Calculated properties

compound, space group, case, measured, method, remark, result
AgHg2GaTe4, I-42m, "Cd substituting for Hg, 1 in 8", -, hybrid DFT (HSE06), -, theoretical widest gap in the density of states around EF 0.638 eV; theoretical energy gap between occupied and unoccupied states 0.638 eV
MgAu₂F₈, "P2₁/c, No. 14", "Br_{F} defect (site 1 of 4), 1 out of 32", -, DD-r2SCANH, -, theoretical widest gap in the density of states around EF 5.153 eV; theoretical energy gap between occupied and unoccupied states 5.153 eV
Cd₂Zn₃S₃Se₂, "Cm, No. 8", -, -, vdW-DF3-opt2, -, theoretical widest gap in the density of states around EF 0.528 eV; theoretical energy gap between occupied and unoccupied states 0.528 eV
Rb2NaCuF6, Fm-3m, -, -, hybrid DFT (HSE06), -, theoretical widest gap in the density of states around EF 5.018 eV; theoretical energy gap between occupied and unoccupied states 3.896 eV; largest local magnetic moment (spin contribution) 1.213 Bohr magnetons
Ca₂H₃Br, "P3̄m1, No. 164", -, -, DFT (r2SCAN), -, theoretical widest gap in the density of states around EF 2.107 eV; theoretical energy gap between occupied and unoccupied states 2.107 eV
rock-salt MgSe, -, "Lu_{Mg} defect, 1 out of 27", "undoped MgSe (zinc blende, F-43m): band gap = 4.05 eV (300 K)", r2SCAN+SOC, -, theoretical widest gap in the density of states around EF 2.392 eV; theoretical energy gap between occupied and unoccupied states 0.000 eV
RbScIn2Cl6, R3, "neutral Rb vacancy, 40-atom cell", -, MN15, doubtful, theoretical widest gap in the density of states around EF 2.790 eV; theoretical energy gap between occupied and unoccupied states 2.790 eV
HgTl₂SnI₄, "C2/m, No. 12", "Mg_{Tl} defect, 8.33% Mg doping", -, hybrid DFT (HSE06), -, theoretical widest gap in the density of states around EF 2.283 eV; theoretical energy gap between occupied and unoccupied states 0.000 eV
In₆GaAs₇, "Cm, No. 8", -, -, PBE0, -, theoretical widest gap in the density of states around EF 0.943 eV; theoretical energy gap between occupied and unoccupied states 0.943 eV
Pb₄Sn₂Se₃Te₃, "P1, No. 1", "neutral V_{Pb} defect (site 4 of 4), periodic cell with 24 atoms", -, hybrid DFT (HSE06), -, theoretical widest gap in the density of states around EF 0.368 eV; theoretical energy gap between occupied and unoccupied states 0.104 eV
Gd₅V₂O₁₂, "C2, No. 5", -, -, hybrid DFT (HSE06), doubtful, theoretical widest gap in the density of states around EF 2.316 eV
HgZn₃Te₄, "Pm, No. 6", "neutral V_{Te} defect (site 4 of 4), periodic cell with 32 atoms", -, hybrid DFT (HSE06), -, theoretical widest gap in the density of states around EF 1.761 eV; theoretical energy gap between occupied and unoccupied states 1.761 eV
Si₃Ge₂Sn, "Cm, No. 8", "Bi_{Sn} defect (next to 4 Ge), 1 out of 6", -, hybrid DFT (HSE06), -, theoretical widest gap in the density of states around EF 0.415 eV; theoretical energy gap between occupied and unoccupied states 0.000 eV
CsBeBr₃, "C2/m, No. 12", "Se_{Br} defect (5-fold site), 1 out of 24", -, hybrid DFT (HSE06), -, theoretical widest gap in the density of states around EF 3.064 eV; theoretical energy gap between occupied and unoccupied states 1.769 eV; total spin moment ms of the cell 1 Bohr magnetons; largest local magnetic moment (spin contribution) 0.446 Bohr magnetons
Ga₂Al₃N₂P₃, "P1, No. 1", "Ge_{Al} defect (site 2 of 3), 1 out of 9", -, hybrid DFT (HSE06), -, theoretical widest gap in the density of states around EF 0.350 eV; theoretical energy gap between occupied and unoccupied states 0.000 eV
NaY₂AgSe₄, "P2/m, No. 10", -, -, hybrid DFT (HSE06), -, theoretical widest gap in the density of states around EF 2.538 eV; theoretical energy gap between occupied and unoccupied states 2.538 eV
2H-CuGaO₂, -, -, CuGaO2 (delafossite): optical gap = 3.6 eV (direct absorption edge), hybrid DFT (HSE06), -, theoretical widest gap in the density of states around EF 2.442 eV; theoretical energy gap between occupied and unoccupied states 2.442 eV
KNaMg₂Bi₂, "P4mm, No. 99", "Te_{Bi} defect (site 1 of 2), 1 out of 8", -, hybrid DFT (HSE06), -, theoretical widest gap in the density of states around EF 0.645 eV; theoretical energy gap between occupied and unoccupied states 0.000 eV
GeSi5, P-6m2, -, -, WC, -, theoretical widest gap in the density of states around EF 0.267 eV; theoretical energy gap between occupied and unoccupied states 0.267 eV
Cd₃ZnSe₂Te₂, "Amm2, No. 38", -, -, hybrid DFT (HSE06), -, theoretical widest gap in the density of states around EF 1.318 eV; theoretical energy gap between occupied and unoccupied states 1.318 eV
NaLiZnO₂, "P3m1, No. 156", "Cu_{Zn} defect, 1 out of 9", -, CAM-B3LYP, doubtful, theoretical widest gap in the density of states around EF 6.064 eV
wurtzite BeO, -, "Sb_{Be} defect, 1 out of 24", undoped BeO (P63mc): band gap = 10.5 eV, PBEsol+SOC, -, theoretical widest gap in the density of states around EF 2.240 eV; theoretical energy gap between occupied and unoccupied states 0.072 eV
KNaIn₂I₄, "P2/m, No. 10", -, -, B3PW91, -, theoretical widest gap in the density of states around EF 3.391 eV; theoretical energy gap between occupied and unoccupied states 3.391 eV
B2PSb, R3m, "neutral Sb vacancy (site 1 of 2), 32-atom cell", -, r2SCANh, -, theoretical widest gap in the density of states around EF 0.640 eV; theoretical energy gap between occupied and unoccupied states 0.640 eV; total spin moment ms of the cell 1 Bohr magnetons; largest local magnetic moment (spin contribution) 0.368 Bohr magnetons
ScBi₂InO₆, "R3, No. 146", -, -, hybrid DFT (HSE06), -, theoretical widest gap in the density of states around EF 4.316 eV; theoretical energy gap between occupied and unoccupied states 4.316 eV
K2Li2SeTe, P4mm, -, -, DD-r2SCANH, -, theoretical widest gap in the density of states around EF 4.272 eV; theoretical energy gap between occupied and unoccupied states 4.272 eV
NiVO₄, "Imma, No. 74", -, -, HISS, -, theoretical widest gap in the density of states around EF 2.883 eV; theoretical energy gap between occupied and unoccupied states 2.883 eV; largest local magnetic moment (spin contribution) 0.932 Bohr magnetons
La₂Zr₂O₇ pyrochlore, -, -, -, DD-r2SCANH, -, theoretical widest gap in the density of states around EF 6.491 eV; theoretical energy gap between occupied and unoccupied states 6.491 eV
Ga₂Al₂N₃P, "Cmm2, No. 35", "Zn_{Al} defect, 1 out of 8", -, hybrid DFT (HSE06), -, theoretical widest gap in the density of states around EF 0.555 eV; theoretical energy gap between occupied and unoccupied states 0.000 eV
Ga₇AlTe₃Se₅, "P3m1, No. 156", -, -, r2SCAN+D3(BJ)-ATM, -, theoretical widest gap in the density of states around EF 1.028 eV; theoretical energy gap between occupied and unoccupied states 1.028 eV
GaAl₆P₄As₃, "Imm2, No. 44", "neutral As_{P} defect (site 2 of 2), periodic cell with 28 atoms", -, DD-RSH-CAM, -, theoretical widest gap in the density of states around EF 1.922 eV; theoretical energy gap between occupied and unoccupied states 1.922 eV
Rb5AuO2Po, P4/mmm, "neutral O vacancy, 36-atom cell", -, hybrid DFT (HSE06), doubtful, theoretical widest gap in the density of states around EF 1.223 eV; theoretical energy gap between occupied and unoccupied states 1.223 eV